Crystal & Symmetry & Functional & Heat of formation [eV atom⁻¹] \\
\hline
NbTaLiKO6 & R3 & SCAN & -2.79 \\